Simulation summary

Formula, Symmetry, Functional, Remark, Formation energy from the elements [eV atom⁻¹]
MgAu2SiSSe3, Cm, r2SCAN+D4, doubtful: it includes the strain energy of another functional's geometry, -0.49